- a single K adatom on Cu(100): transition-state theory on PBEsol with r2SCAN+rVV10's prefactor (remark: the same calculation in r2SCAN+rVV10 missed its lab check on barriers; only a scale, as the barrier is under 3 kT) surface-diffusion hop rate per path, lowest-barrier direction, 25 °C 2.6e+11 s⁻¹, surface-diffusion hop rate per path, lowest-barrier direction, 100 °C 3.4e+11 s⁻¹, surface-diffusion hop rate per path, lowest-barrier direction, 250 °C 4.7e+11 s⁻¹, surface-diffusion hop rate per path, lowest-barrier direction, 400 °C 5.6e+11 s⁻¹
- individual Cu adatom on Ir(111) in the presence of 0.25 ML of coadsorbed C: transition-state theory on r2SCAN+rVV10 (remark: not checked against measurements; the added element's arrangement is assumed) surface-diffusion hop rate per path, lowest-barrier direction, 25 °C 0.054 s⁻¹, surface-diffusion hop rate per path, lowest-barrier direction, 100 °C 33 s⁻¹, surface-diffusion hop rate per path, lowest-barrier direction, 250 °C 49000 s⁻¹, surface-diffusion hop rate per path, lowest-barrier direction, 400 °C 2.8e+06 s⁻¹
- a single Pd adatom on Mo(110): transition-state theory on r2SCAN+rVV10 (remark: this method missed its lab check on barriers) surface-diffusion hop rate per path, lowest-barrier direction, 25 °C 31000 s⁻¹, surface-diffusion hop rate per path, lowest-barrier direction, 100 °C 1.1e+06 s⁻¹, surface-diffusion hop rate per path, lowest-barrier direction, 250 °C 6e+07 s⁻¹, surface-diffusion hop rate per path, lowest-barrier direction, 400 °C 5.6e+08 s⁻¹
- single W adatom on Ta(110) with Si in a quarter of its top layer: transition-state theory on RPBE with r2SCAN+rVV10's prefactor (remark: not checked against measurements; the adatom is metastable, as it's lower once it enters or rearranges the surface; the added element's arrangement is assumed) surface-diffusion hop rate per path, lowest-barrier direction, 25 °C 7.1e-16 s⁻¹, surface-diffusion hop rate per path, lowest-barrier direction, 100 °C 2.7e-10 s⁻¹, surface-diffusion hop rate per path, lowest-barrier direction, 250 °C 0.00062 s⁻¹, surface-diffusion hop rate per path, lowest-barrier direction, 400 °C 2.1 s⁻¹
- single W adatom on the W_0.75Ga_0.25 surface alloy on W(110) (alloyed in the top layer only): transition-state theory on r2SCAN+rVV10 (remark: not checked against measurements; the added element's arrangement is assumed) surface-diffusion hop rate per path, lowest-barrier direction, 25 °C 1.6e-16 s⁻¹, surface-diffusion hop rate per path, lowest-barrier direction, 100 °C 6.7e-11 s⁻¹, surface-diffusion hop rate per path, lowest-barrier direction, 250 °C 0.00018 s⁻¹, surface-diffusion hop rate per path, lowest-barrier direction, 400 °C 0.64 s⁻¹
- single Mo atom adsorbed on Rh(111) at a biaxial strain of −1.5%: transition-state theory on r2SCAN+rVV10 with PBEsol's prefactor (remark: not checked against measurements; the slab's magnetism may be an artefact) surface-diffusion hop rate per path, lowest-barrier direction, 25 °C 510000 s⁻¹, surface-diffusion hop rate per path, lowest-barrier direction, 100 °C 1.2e+07 s⁻¹, surface-diffusion hop rate per path, lowest-barrier direction, 250 °C 4.4e+08 s⁻¹, surface-diffusion hop rate per path, lowest-barrier direction, 400 °C 3.3e+09 s⁻¹
- single Ru adatom on a pseudomorphic two-layer Pd film on Ru(0001): transition-state theory on r2SCAN+rVV10 (remark: not checked against measurements; the added element's arrangement is assumed) surface-diffusion hop rate per path, lowest-barrier direction, 25 °C 8.1e+10 s⁻¹
- lone fluorine adatom on monolayer WSe₂: transition-state theory on PBEsol with r2SCAN+rVV10's prefactor (remark: the same calculation in r2SCAN+rVV10 missed its lab check on barriers; only a scale, as the barrier is under 3 kT) surface-diffusion hop rate per path, lowest-barrier direction, 100 °C 2.8e+11 s⁻¹, surface-diffusion hop rate per path, lowest-barrier direction, 250 °C 6.3e+11 s⁻¹, surface-diffusion hop rate per path, lowest-barrier direction, 400 °C 9.8e+11 s⁻¹